GaN covered by a-In$_{2}$Si$_{2}$O$_{7}$ by DFT-r2SCAN (remark: a learned potential made the glass) -> insulator density 4.184 g/cm³, insulator's optical permittivity 2.917
NiSi(001) (Pnma)/HfSi(210) (Pnma) interface by r2SCAN+rVV10 -> work of separation 3.27 J/m², shortest distance across 2.27 Å, contact potential 0.29 eV
TiCu$_{2}$Al/H-terminated diamond(111) interface by r2SCAN with HSE06 band edges (remark: this method failed its lab check) -> electron barrier 4.74 eV, hole barrier 0.55 eV
Cr$_{3}$Si(100) (Pm$\bar{3}$n)/ZrSiO$_{4}$(110) (I4$_{1}$/amd) contact by r2SCAN+rVV10 with HSE06 band edges (remark: this method failed a lab check: a barrier's change between two metals on one substrate) -> electron barrier 1.70 eV, hole barrier 4.79 eV
interface of Ge with Si$_{0.71875}$Ge$_{0.21875}$Sn$_{0.0625}$ grown on Si$_{0.125}$Ge$_{0.875}$(001) by HSE06 with spin–orbit coupling -> electron barrier from the first layer into the second -0.426 eV, hole barrier from the first layer into the second 0.438 eV, theoretical first layer's gap 0.707 eV, theoretical second layer's gap 0.719 eV
interface of InP with In$_{x}$Al$_{1-x}$As (x = 0.625) grown on InP(001) by HSE06 with spin–orbit coupling -> electron barrier from the first layer into the second 0.048 eV, hole barrier from the first layer into the second -0.284 eV, theoretical first layer's gap 1.384 eV, theoretical second layer's gap 1.149 eV
Ga(100) (Cmce)/In(101) (I4/mmm) interface by r2SCAN+rVV10 -> work of separation 1.07 J/m², shortest distance across 2.83 Å, contact potential 0.43 eV
NdZn(111) (Pm$\bar{3}$m)/HfTe$_{2}$(0001) (P$\bar{3}$m1) interface by r2SCAN+rVV10 -> work of separation 1.24 J/m², shortest distance across 3.06 Å, contact potential -2.29 eV
interstitial fluorine at the C54 TiSi$_{2}$(010)/Si(001) interface, 1.35×10¹⁴ atoms/cm² by DFT-r2SCAN (remark: another sort of site lies lower; the contact is strongly strained; an idealized interface; this method failed its lab check) -> energy relative to the main interface site (as an interstitial, in the interior of Si) 1.57 eV, energy relative to the main interface site (as an interstitial, in the interface) 0.00 eV, energy relative to the main interface site (in place of Ti, in the interface) -0.54 eV, energy relative to the main interface site (in place of Si, in the interior of C54-TiSi2) 2.17 eV, energy relative to the main interface site (as an interstitial, in the interior of C54-TiSi2) 2.14 eV
monolayer HfNBr stacked on monolayer GaS by HSE06 with r2SCAN's spin-orbit shift -> theoretical lower sheet's gap 3.297 eV, theoretical upper sheet's gap 2.972 eV
Pt$_{3}$Zn/O-terminated diamond(001) interface by DFT-r2SCAN -> interface energy 0.07 J/m²
MgTe(10$\bar{1}$0) (P6$_{3}$mc)/Na$_{3}$OCl(100) (Pm$\bar{3}$m) interface by r2SCAN+rVV10 -> work of separation 0.89 J/m², shortest distance across 1.93 Å, interface dipole 2.14 eV
La$_{2}$SiO$_{5}$(010) (P2$_{1}$/c)/ScPdSb(100) (F$\bar{4}$3m) interface by r2SCAN+rVV10 -> work of separation 0.99 J/m², shortest distance across 2.00 Å, interface dipole -1.32 eV
SrTiO3/La0.5Bi0.5InO3 on LaAl0.5Y0.5O3(001) by a dielectric-dependent hybrid with spin–orbit coupling (remark: this method failed a lab check: barrier for electrons) -> electron barrier from the first layer into the second 1.068 eV
Pt impurity at the Ni site of the NiGe(001)/Ge(001) heterointerface, 1.03×10¹⁴ atoms/cm² by DFT-r2SCAN (remark: the Fermi level reaches a band edge; an idealized interface; this method failed its lab check) -> shift of the electron barrier (doped less clean) 0.00 eV
Fd-3m Si(100) on Fm-3m BaO(100) by r2SCAN+rVV10 with HSE06 band edges -> valence offset (film less substrate) 2.41 eV, conduction offset (film less substrate) 0.29 eV